First-principles data

crystal	symmetry	case	method	remark	formation energy E_f [eV]
Al₃GaIn₄N₈	No. 6	neutral Va_In center (site 4 of 4), 32-atom supercell, elemental reference states	DFT-HSE06	doubtful: it includes the strain energy of another functional's geometry	6.37
TaHf₂Se₃Te₃	No. 156	neutral Va_Te center (site 1 of 3), 36-atom supercell, elemental reference states	r2SCAN+D3(BJ)	-	3.20
SnHfGe₂O₈	No. 44	neutral Hᵢ center, 36-atom supercell, elemental reference states	DFT-r2SCAN	-	1.41
Pt₆Mg₂B	No. 225	neutral Mg_Pt center, 36-atom supercell, elemental reference states	SCAN+rVV10	doubtful: it includes the strain energy of another functional's geometry	-1.20
Al₆CuNi₂Pt₃	No. 65	neutral Va_Al center (next to 6 Al, 4 Ni and 4 Pt), 24-atom supercell, elemental reference states	DFT-r2SCAN	-	1.89
Zr₄BN₂	No. 11	neutral Nᵢ center, 28-atom supercell, elemental reference states	r2SCAN+D3(BJ)-ATM+SOC	doubtful: it includes the strain energy of another functional's geometry	-2.83
Sc₂CS	No. 166	neutral Va_C center, 28-atom supercell, elemental reference states	PET-OMAD-S (machine-learned potential)	-	1.05
AlGaCu₂O₄	No. 51	neutral Cu_Ga center, 32-atom supercell, elemental reference states	MACE-MPA-0 (machine-learned potential)	-	3.28
TcCsCl₆	No. 166	neutral Va_Tc center, 32-atom supercell, elemental reference states	r2SCAN+SOC	-	9.08
InBPAs	No. 25	neutral P_B center, 32-atom supercell, elemental reference states	DFT (LDA)	doubtful: it includes the strain energy of another functional's geometry	-0.04
HfPt4S4Se6	C2/m	neutral Se vacancy (site 3 of 3), 30-atom cell, from the pure elements	HSE06+D3(BJ)	doubtful: it includes the strain energy of another functional's geometry	2.67
NiTi₂ZrSi₄	No. 6	neutral Va_Zr center, 32-atom supercell, elemental reference states	DFT-PBEsol	-	3.03
rock-salt AgBr	Fm-3m	neutral Ag vacancy, 32-atom cell, Br-rich	optB88-vdW	doubtful: it includes the strain energy of another functional's geometry	-0.67
Al₃MoSc₂	No. 166	neutral Mo_Sc center, 24-atom supercell, elemental reference states	MS-B86bl	doubtful: it includes the strain energy of another functional's geometry	1.60
Sn₄Mn	No. 69	neutral Oᵢ center, manganese-rich, 30 atoms/cell	optPBE-vdW	doubtful: it includes the strain energy of another functional's geometry	-1.23
NiIr₆Ru	No. 123	neutral Va_Ir center (next to 8 Ir and 4 Ni), 32-atom supercell, elemental reference states	DFT-r2SCAN	doubtful	2.41
AlGaCuHf	No. 47	neutral Cu_Ga center, 32-atom supercell, elemental reference states	DFT-PBEsol	-	0.88
HfGeO₄	No. 125	neutral Va_O center, 48-atom supercell, elemental reference states	DFT-PBEsol	-	4.16
BiCuPd₁₄	No. 38	neutral Cu_Pd center (site 1 of 7), 32-atom supercell, elemental reference states	r2SCAN+SOC	-	-0.19
In₆N₅As	No. 156	neutral Va_In center (site 6 of 6), 36-atom supercell, elemental reference states	MS0	doubtful: it includes the strain energy of another functional's geometry	4.54
Al₂Co	No. 123	neutral Nᵢ center, aluminum-rich, 24 atoms/cell	MACE-MPA-0 (machine-learned potential)	-	0.06
Sn₂Pt₉Sc	No. 123	neutral Va_Pt center (site 4 of 4), 24-atom supercell, elemental reference states	SevenNet-l3i5 (machine-learned potential)	-	0.97
In₃Rh₂La₃	No. 157	neutral In_Rh center, 24-atom supercell, elemental reference states	DFT-PBEsol	-	0.71
In₂Ca₅	No. 15	neutral Va_Ca center (13-fold site), indium-rich, 28 atoms/cell	DFT-HSE06	doubtful: it includes the strain energy of another functional's geometry	1.34